{"formula": "Hg3Pb3SeTe5", "sg": "Cm", "xc": "N12", "hole mass (harmonic mean over directions) [m_e]": 0.484}
{"formula": "La2YIn3S6", "sg": "C2/m", "case": "+2.25% biaxial strain in the (010) plane", "xc": "DFT (r2SCAN)", "hole mass (harmonic mean over directions) [m_e]": 0.387, "energy relative to the unstrained cell [meV/atom]": 6.923, "mean in-plane stress, positive in tension [GPa]": 1.772}
{"formula": "strontia", "sg": "P63/mmc", "case": "(11-20) plane strained biaxially by +2%, remaining dimensions unchanged", "xc": "DFT (LDA)", "hole mass (harmonic mean over directions) [m_e]": 0.759, "energy relative to the unstrained cell [meV/atom]": 9.261, "mean in-plane stress, positive in tension [GPa]": 4.593}
{"formula": "Cs3CuPRb2Sb", "sg": "R3m", "xc": "PBEsol+D3(BJ)", "hole mass (harmonic mean over directions) [m_e]": 1.058}
{"formula": "indium sesquioxide", "sg": "C2/m", "case": "pressurized to 5 GPa", "xc": "DFT (r2SCAN)", "hole mass (harmonic mean over directions) [m_e]": 1.211}
{"formula": "Ba6O8Sn", "sg": "Fm-3m", "xc": "DFT-PBEsol", "remark": "doubtful", "hole mass (harmonic mean over directions) [m_e]": 1.050}
{"formula": "Cr2MnO6Sn", "sg": "R3", "xc": "BEEF-vdW", "remark": "doubtful", "hole mass (harmonic mean over directions) [m_e]": 3.345}
{"formula": "zinc blende cadmium selenide", "sg": "F-43m", "case": "+2.25% [111] uniaxial strain, lateral dimensions fixed", "xc": "DFT-PBEsol", "hole mass (harmonic mean over directions) [m_e]": 0.128, "energy relative to the unstrained cell [meV/atom]": 3.340, "uniaxial stress, positive in tension [GPa]": 1.839, "experiment": "unstrained CdSe (P63mc): hole mass = 0.6 m_e (density-of-states)"}
{"formula": "B2BaNa2O6Sr", "sg": "Cm", "case": "-2% (100) biaxial strain", "xc": "hybrid DFT (HSE06)", "remark": "doubtful", "hole mass (harmonic mean over directions) [m_e]": 2.167}
{"formula": "CaFeOS", "sg": "Cmc21", "xc": "DFT (r2SCAN)", "remark": "doubtful", "hole mass (harmonic mean over directions) [m_e]": 5.530}
{"formula": "orthorhombic MgSiN2", "sg": "Pna21", "case": "at 6 GPa", "xc": "AK13", "hole mass (harmonic mean over directions) [m_e]": 1.645, "median energy of the optical transitions [eV]": 10.86}
{"formula": "CdO6Pb2Se", "sg": "Fm-3m", "xc": "SCAN", "remark": "doubtful", "hole mass (harmonic mean over directions) [m_e]": 1.721}
{"formula": "MgO6Sc2Si", "sg": "R-3", "xc": "TASK", "remark": "doubtful", "hole mass (harmonic mean over directions) [m_e]": 1.226}
{"formula": "β-SnS", "sg": "Cmcm", "case": "+1% biaxial strain in the (010) plane", "xc": "LMBJ", "hole mass (harmonic mean over directions) [m_e]": 0.174, "experiment": "unstrained SnS (orthorhombic, Pnma): hole mass = 0.95 m_e (density-of-states)"}
{"formula": "C12H10Cl2HgN2O4", "sg": "P-1", "case": "at 2 GPa", "xc": "r2SCAN+D3(BJ)-ATM", "remark": "doubtful", "hole mass (harmonic mean over directions) [m_e]": 1.833}
{"formula": "LiOTl", "sg": "P63mc", "xc": "r2SCAN+D3(BJ)", "hole mass (harmonic mean over directions) [m_e]": 1.011, "energy relative to the Pmmn structure [meV/atom]": 99.24}
{"formula": "HfO2", "sg": "Pa-3", "xc": "PBEsol+U", "remark": "doubtful", "hole mass (harmonic mean over directions) [m_e]": 1.188}
{"formula": "Pb3Cd2S5", "sg": "I4/mmm", "case": "-1.5% biaxial strain in the (100) plane", "xc": "DFT (LDA)", "hole mass (harmonic mean over directions) [m_e]": 0.238}
{"formula": "AlO8RbSe2", "sg": "P-3m1", "case": "pressurized to 12 GPa", "xc": "DFT-PBEsol", "remark": "doubtful", "hole mass (harmonic mean over directions) [m_e]": 2.334}
{"formula": "C10H4Br4N2", "sg": "Cc", "case": "at 4 GPa", "xc": "r2SCAN-L", "remark": "doubtful", "hole mass (harmonic mean over directions) [m_e]": 5.531}
{"formula": "Au2BeSe3SiTe", "sg": "P1", "xc": "DFT (r2SCAN)", "hole mass (harmonic mean over directions) [m_e]": 0.283}
{"formula": "C6H3Cl3", "sg": "C2/c", "case": "pressurized to 4 GPa", "xc": "TASK", "hole mass (harmonic mean over directions) [m_e]": 1.501}
{"formula": "PbS2Sn", "sg": "Amm2", "case": "+1% (001) biaxial strain", "xc": "rSCAN", "hole mass (harmonic mean over directions) [m_e]": 0.223}
{"formula": "spinel CdS4Sc2", "xc": "revTPSS", "hole mass (harmonic mean over directions) [m_e]": 0.450}
{"formula": "Hg3Mg5S7Se", "sg": "P3m1", "xc": "DFT (r2SCAN)", "hole mass (harmonic mean over directions) [m_e]": 0.424}
{"formula": "GaAl2BN4", "sg": "P2/m", "xc": "DFT-PBEsol", "hole mass (harmonic mean over directions) [m_e]": 0.648}
{"formula": "calcium zirconium oxide", "sg": "Cmcm", "xc": "WC", "hole mass (harmonic mean over directions) [m_e]": 1.003}
{"formula": "CdHg3S8Zn4", "sg": "P3m1", "xc": "r2SCAN+rVV10", "hole mass (harmonic mean over directions) [m_e]": 0.391}
{"formula": "CoIn2O6Ti", "sg": "R3", "case": "+1.5% (0001) biaxial strain", "xc": "DFT (r2SCAN)", "remark": "doubtful", "hole mass (harmonic mean over directions) [m_e]": 4.887}
{"formula": "argyrodite BrLi6O5P", "case": "(001) plane strained biaxially by +1.5%, remaining dimensions unchanged", "xc": "hybrid DFT (HSE06)", "remark": "doubtful", "hole mass (harmonic mean over directions) [m_e]": 2.588}
{"formula": "C20H19NO4", "sg": "P-1", "xc": "DFT (LDA)", "remark": "doubtful", "hole mass (harmonic mean over directions) [m_e]": 4.540}
{"formula": "C6H10S2", "sg": "P21/c", "case": "-1.5% biaxial strain in the (001) plane", "xc": "r2SCAN+rVV10", "hole mass (harmonic mean over directions) [m_e]": 1.290}